Calculated properties

Calculations on HfCp(NMe2)3 adsorbed on Si(111), with one H on each top Si atom (coverage 0.87 per nm², intact) with RPBE-D3//r2SCAN+rVV10 (remark: not checked against measurements) yield an adsorption energy, defined as E(adsorbate/surface) − E(surface) − E(free adsorbate) of -0.57 eV.